Calculated properties

Calculations on Sb incorporated on the Se sublattice in a sheet of In2S2Se (11.1% Sb doping) with MS0 (remark: doubtful) yield a total spin magnetic moment of the cell of 1 μ_B. Calculations on C2N2NbTa3 (space group P-6m2, no. 187) with r2SCAN yield an average DOS within approximately ±0.2 eV of the Fermi level of 0.504 states/eV per atom. Calculations on a sheet of TeO3 (space group C2/m) (1 layer) with rVV10 yield an electron effective mass of 0.52 m_e. Calculations on the (11-20) face of hexagonal NTa2 (space group P-31m, no. 162) (10.5 Å thick) with N12 yield an average DOS within approximately ±0.2 eV of the Fermi level of 0.597 states/eV per atom. With r2SCAN+SOC, we obtain for C3W4 (space group I4/mmm, no. 139) an average DOS within approximately ±0.4 eV of the Fermi level of 0.377 states/eV per atom. With r2SCAN, we obtain for Ga incorporated on the Zn sublattice in AuCsTe2Zn (space group C2/m, no. 12) (1 in every 6 substituted) an a of 6.741 Å, a unit-cell parameter b of 14.55 Å, a c-axis lattice parameter of 7.205 Å, an average distance from the dopant site to its 4 nearest neighbors of 2.774 Å and a change in cell volume per atom of 0.558 %. With PBEsol, we obtain for a neutral missing Pt atom (11-fold site) in AlPt5Sn (space group P4/mmm, no. 123) (28-atom cell, chemical potentials of the pure elements) an E_f of 1.37 eV. With optB88-vdW, we obtain for a slab cut parallel to the (010) plane of LaPTe (thickness ≈ 8 Å, indices referred to the ordered cell) an ionisation energy of 4.45 eV. Calculations on F substituting for O in Ba2YbNbO6 (space group Fm-3m) (1 in 18) with r2SCAN yield an a of 8.396 Å, an average distance from the dopant site to its 2 nearest neighbors of 2.245 Å and a change in cell volume per atom of 0.600 %. With r2SCAN, we obtain for P incorporated on the S sublattice (site 2 of 2) in a sheet of S5SeSn3 (1 in every 20 substituted) a total spin magnetic moment of the cell of 1 μ_B and a largest local spin magnetic moment μ_spin of 0.305 μ_B. Calculations on the (0 1 0) face of Ag2GeSr2 (space group C2/c, no. 15) (8.9 Å thick) with HSE06 (remark: doubtful: it includes the strain energy of another functional's geometry) yield a γ_surf of 0.66 J/m2. Calculations on Hf incorporated on the Zr sublattice (8-fold site) in AlCuNiZr (space group P-6m2, no. 187) (1 in every 8 substituted) with r2SCAN yield an energy of substitution of 0.05 eV. With PET-OMat-S (machine-learned potential), we obtain for the (1 0 1) face of Al2Ti3Zn (space group P4/mmm, no. 123) (10.8 Å thick) a γ_surf of 1.85 J/m2. With r2SCAN, we obtain for a neutral missing Ir atom in GeIrMnTi (space group F-43m, no. 216) (periodic cell with 32 atoms) (remark: doubtful) a total spin magnetic moment of the cell of 3 μ_B and a largest local spin magnetic moment μ_spin of 3.710 μ_B. Calculations on GaO5SrTa (space group C2/c, no. 15) with SevenNet-0 (machine-learned potential) yield a V/N of 14.1 Å³/atom. With PET-OMAD-S (machine-learned potential), we obtain for CNSiTi4 (space group Cmc21, no. 36) a VRH shear modulus G of 109.9 GPa, a Young's modulus E in the Hill approximation of 274.3 GPa, a highest Gamma-point phonon wavenumber of the calculated cell of 634.7 cm-1, a formation energy referenced to the Cmcm phases of Ti4SiN2 and Ti4SiC2 of -12.64 meV per atom, a polycrystalline Poisson's ratio ν (Hill average) of 0.248 and a longitudinal wave speed c_L in a polycrystal of 8.257 km/s.